Calculated properties

[r2SCAN+rVV10] Se2O5 (P21/c), (10-1) surface, ending in half a plane of O over O, O, SeO, half a plane of O and Se, from the bulk band edges: electron affinity χ = 5.17 eV
[HSE06] orthorhombic In₂Mo₃O₁₂, (010) face, terminated by 4 O, with Mo and 2 Mo beneath, from the bulk band edges: electron affinity χ = 5.37 eV
[HSE06] ZnBeSe₂ (No. 33), (110) face, Zn-terminated, with Se beneath, from the bulk band edges: electron affinity χ = 2.69 eV
[r2SCAN+rVV10] BaYCuSe₃ (No. 63), (010) face, terminated by half a layer of Ba, with half a layer of Ba and 2 Se beneath, from the bulk band edges: electron affinity χ = 1.04 eV
[HSE06] LaNiSb (No. 216), (100) face, LaSb-terminated, with Ni beneath, from the bulk band edges: electron affinity χ = 2.77 eV
[HSE06] MgZr2O5 (Cmcm), (100) surface, ending in MgZr2O5 over MgZr2O5, from the bulk band edges: electron affinity χ = 1.21 eV
[HSE06] C₁₄H₁₄Cl₂N₄Pb (No. 13), (100) face, terminated by half a layer of Cl, with half a layer of Pb, H, half a layer of Cl and C beneath, from the bulk band edges: electron affinity χ = 3.84 eV
[r²SCAN] AlSiP3 (Pnma), (010) surface, ending in half a plane of P over SiP, from the bulk band edges: electron affinity χ = 4.67 eV
[HSE06] ZnB₂O₄ (No. 15), (010) face, Zn-terminated, with 2 O beneath, from the bulk band edges: electron affinity χ = 1.49 eV
[HSE06] FePS (No. 14), (001) face, P-terminated, with S beneath, from the bulk band edges: electron affinity χ = 4.75 eV
[r²SCAN] Ca₃Cu₂Zn₂P₄ (No. 164), (0001) face, Zn-terminated, with P beneath, from the bulk band edges: electron affinity χ = 3.50 eV
[r2SCAN+rVV10] Sr2ZrTe4 (Pbam), (010) surface, ending in Sr over Te, from the bulk band edges: electron affinity χ = 4.20 eV
[r2SCAN+rVV10] spinel CdSc₂Se₄, (100) face, terminated by half a layer of Cd, with 2 Se beneath, from the bulk band edges: electron affinity χ = 5.03 eV
[HSE06] C₁₆H₁₄CaN₂O₄ (No. 15), (111̄) face, terminated by O (out of COH₂), with H, half a layer of H, CH₂ (out of COH₂) and C₃OH beneath, from the bulk band edges: electron affinity χ = 2.61 eV
[r2SCAN+U] Ca₃Co₂O₆ (No. 15), (001) face, Ca-terminated, with O beneath, from the bulk band edges: electron affinity χ = 2.81 eV
[HSE06] YAB (YAl3(BO3)4) (R32), (10-11) surface, ending in O over O and B, from the bulk band edges: electron affinity χ = 1.23 eV
[HSE06] KMnF₄·H₂O (No. 15), (101̄) face, H-terminated, with HO beneath, from the bulk band edges: electron affinity χ = 3.80 eV
[r²SCAN] X2-Lu₂SiO₅ (No. 15), (001) face, Lu-terminated, with O beneath, from the bulk band edges: electron affinity χ = 0.13 eV
[r2SCAN+rVV10] Cs2LiLuCl6 (Fm-3m), (100) surface, ending in half a plane of Cs2Cl2 over LiLuCl4, from the bulk band edges: electron affinity χ = 0.64 eV
[r²SCAN] RbEr₂Cu₃S₅ (No. 63), (001) face, RbCuS-terminated, with S beneath, from the bulk band edges (remark: 4f levels left out): electron affinity χ = 2.11 eV
[HSE06] C₄H₆MnO₆ (No. 19), (010) face, H-terminated, with HO, O, H (out of C₂H), half a layer of H, 2 C (out of C₂H) and O beneath, from the bulk band edges: electron affinity χ = 1.83 eV
[r2SCAN+rVV10] SrLaGaS4 (P21/m), (001) surface, ending in Sr over S, from the bulk band edges: electron affinity χ = 1.86 eV
[HSE06] K2NaInSb2 (Cmce), (010) surface, ending in K over Sb, from the bulk band edges: electron affinity χ = 1.40 eV
[HSE06] Hg₂SnSe₄ (No. 82), (110) face, terminated by half a layer of Se, with Hg beneath, from the bulk band edges: electron affinity χ = 4.96 eV
[r2SCAN+rVV10] MgCd3Se4 (P-43m), (210) surface, ending in half a plane of Cd over half a plane of Se, Mg (out of MgCd) and 2 Se, from the bulk band edges: electron affinity χ = 4.29 eV
[r2SCAN+rVV10] vacancy-ordered double perovskite Cs₂PtCl₆, (331) face, terminated by 2 Cl, with CsCl beneath, from the bulk band edges: electron affinity χ = 5.04 eV
[r²SCAN] AlRhO3 (P63/mmc), (10-11) surface, ending in half a plane of Rh over 2 O, from the bulk band edges: electron affinity χ = 3.40 eV
[HSE06] As2Se2S (R-3m), (10-17) surface, ending in Se over As, from the bulk band edges: electron affinity χ = 4.53 eV
[r2SCAN+rVV10] As₂Te₂S (No. 166), (101̄4) face, As-terminated, with Te beneath, from the bulk band edges: electron affinity χ = 4.31 eV
[HSE06] BaNiPdO₄ (No. 74), (101) face, terminated by half a layer of Ni, with Ba beneath, from the bulk band edges: electron affinity χ = 0.70 eV
[r2SCAN+rVV10] CdIn4P4Se (R3m), (11-20) surface, ending in CdIn4P4Se over CdIn4P4Se, from the bulk band edges: electron affinity χ = 4.53 eV
[HSE06] RuPS (No. 14), (100) face, S-terminated, with Ru beneath, from the bulk band edges: electron affinity χ = 4.76 eV